Calculated properties

Compound, Symmetry, Theory, Lowest ω_opt(Γ) (< 0 if imaginary) [cm-1]
Ta4WMn5, "P4/mmm, #123", PET-OMat-S (machine-learned potential), 54.31
HfZrB4, P6/mmm, MACE-MPA-0 (machine-learned potential), 172.8
K2PdS2, "Cmc21, #36", PET-MAD-S 1.6 (machine-learned potential), 25.09
ordered YIn0.2Al0.8, "P4/mmm, #123", GGA-PBEsol, 60.17
SrCaAg, "C2/m, #12", PET-OMat-S (machine-learned potential), 56.08
CoGaGe, P4/nmm, SevenNet-0 (machine-learned potential), 89.58
LaRhGa3, "I4mm, #107", GGA-PBEsol, 68.41
ScMn2Al5, "I4/mmm, #139", GGA-PBEsol, 172.5
CoNi2Te2, "Ibam, #72", GGA-PBEsol, 16.51
BaCaZn, "I4mm, #107", GGA-PBEsol, 77.88
ordered Cd0.2Zn0.8Se0.2Te0.8, "Imm2, #44", Stillinger-Weber (force field), 49.22
TaS2H, R3m, rev-vdW-DF2, 256.4
NbPt3Al2, P4/mmm, MACE-MPA-0 (machine-learned potential), 51.61
ZrTi3V2C6, C2/m, MACE-MPA-0 (machine-learned potential), 160.8
ZrNbN, "P4/nmm, #129", GGA-PBEsol, 133.5
CoPdNi2, "P-6m2, #187", SevenNet-0 (machine-learned potential), 62.21
FePd2Zn, "P4/mmm, #123", GGA-PBEsol, 110.3
Ti2SiAsTe2, "P-4m2, #115", LDA, 72.50
Sc3HfC2Sb2, P3m1, GGA-PBEsol, 59.51
RhPt2Al3, "P4/mmm, #123", PET-OMAD-S (machine-learned potential), 56.26
NiZnAs, "P4/nmm, #129", LDA, 95.96
RuSbP, "Pmn21, #31", GGA-PBEsol, 94.50
Sc4FeGa3, P4/mmm, GGA-PBEsol, 77.52
Co2Ge3, "C2/c, #15", GGA-PBEsol, 76.69
ZrTa2Al4, "I4/mmm, #139", PET-OMat-S (machine-learned potential), 113.6
BaAu6Ge, "R-3m, #166", MACE-MPA-0 (machine-learned potential), 35.35
Ba2In2O5, C2/m, GGA-PBEsol, 83.89
AuSn5P4, "I4/mmm, #139", PET-MAD-S 1.6 (machine-learned potential), -43.82
SrPdP, "I41md, #109", PET-OMAD-S (machine-learned potential), 96.22
W3B2, "P4/mbm, #127", PET-MAD-S 1.6 (machine-learned potential), 104.9
BaPtGa2, "R-3m, #166", SevenNet-l3i5 (machine-learned potential), 46.43
Ba2AuSi, "R3m, #160", PET-MAD-S 1.6 (machine-learned potential), 62.29